First-principles data

Calculations on a Ga atom (neighbours O at 1.83, 1.88 and 1.90 Å; H at 1.84 Å; nearest metal Ga at 2.75 Å; 1.64 Å from the defect) at an O vacancy holding one H (charge 0; as H on metal; the missing O was bonded to 3 Ga; nearest metals Ga at 1.6 Å, Ga at 1.9 Å, Ga at 2.1 Å, Ga at 3.6 Å and Ga at 3.6 Å) in amorphous gallium zinc oxide with an atomic Ga:Zn ratio of 2:1 with r²SCAN (remark: a learned potential made the glass; this form is never the stable one in HSE06) yield a s-orbital spin population in the atom's PAW sphere of 0.051 electrons, a p-orbital spin population in the atom's PAW sphere of 0.051 electrons and a local d spin magnetization in the PAW sphere of 0.012 electrons.

Calculations on a Zn atom (neighbours O at 2.03, 2.06, 2.10, 2.13 and 2.22 Å; H at 1.83 Å; nearest metal Ga at 2.86 Å; 1.83 Å from the defect) at interstitial H (charge 0; as H on metal; nearest metals Zn at 1.7 Å, Zn at 1.8 Å, Ga at 2.9 Å, Zn at 3.4 Å and Zn at 3.5 Å) in amorphous InGaZnO₄ cooled from the melt at 3 K/ps with r²SCAN (remark: a learned potential made the glass; this form is never the stable one in HSE06) yield a s-orbital spin population in the atom's PAW sphere of -0.008 electrons, a p-orbital spin population in the atom's PAW sphere of -0.003 electrons and a local d spin magnetization in the PAW sphere of 0.064 electrons.

Calculations on a Ga atom (neighbours O at 1.84, 1.85, 1.88 and 1.88 Å; nearest metal Ga at 2.97 Å; 4.73 Å from the defect) at an O vacancy (charge +1; the missing O was bonded to 2 Ga and 1 Zn; nearest metals Ga at 1.9 Å, Ga at 2.0 Å, Zn at 2.5 Å, Ga at 3.0 Å and Ga at 3.2 Å) in amorphous gallium zinc oxide with an atomic Ga:Zn ratio of 5:1 with LAK on r²SCAN geometries (remark: a learned potential made the glass; this form is never the stable one in HSE06) yield a s-orbital spin population in the atom's PAW sphere of 0.003 electrons, a p-orbital spin population in the atom's PAW sphere of 0.004 electrons and a local d spin magnetization in the PAW sphere of 0.001 electrons.

Calculations on a Ga atom (neighbours O at 1.81, 1.85, 1.89 and 1.90 Å; nearest metal Ga at 2.91 Å; 4.27 Å from the defect) at an O vacancy (charge +1; the missing O was bonded to 3 Ga; nearest metals Ga at 1.8 Å, Ga at 1.9 Å, Ga at 2.6 Å, Ga at 3.1 Å and Ga at 3.5 Å) in a-Ga₂O₃ with r²SCAN (remark: a learned potential made the glass; this form is never the stable one in HSE06) yield a s-orbital spin population in the atom's PAW sphere of 0.006 electrons, a p-orbital spin population in the atom's PAW sphere of 0.007 electrons and a local d spin magnetization in the PAW sphere of 0.001 electrons.